{"formula": "Al", "sg": "Fm-3m", "case": "(111) cleavage with Sc replacing Al atoms at the fracture plane, 1 Sc per 4 primitive in-plane unit cells (planar density 3.63 × 10¹⁴ cm⁻²), electrically neutral cell, fracture plane between layers initially 2.30 Å apart", "xc": "r²SCAN+rVV10 on r²SCAN geometries", "remark": "the same calculation in r2SCAN missed its lab check", "segregation energy per Sc atom from the bulk to the relaxed fracture surface (negative for an embrittler) [eV]": 0.07, "relative shift of the relaxed separation work from the pure-crystal value [%]": 2.0}
{"formula": "Co", "sg": "P63/mmc", "case": "(0001) cleavage with Sc replacing Co atoms at the fracture plane, 1 Sc per 4 primitive in-plane unit cells (planar density 4.78 × 10¹⁴ cm⁻²), electrically neutral cell, fracture plane between layers initially 1.98 Å apart", "xc": "GGA-PBEsol", "remark": "this method missed its lab check", "segregation energy per Sc atom from the bulk to the relaxed fracture surface (negative for an embrittler) [eV]": -1.38, "relative shift of the relaxed separation work from the pure-crystal value [%]": -20.9}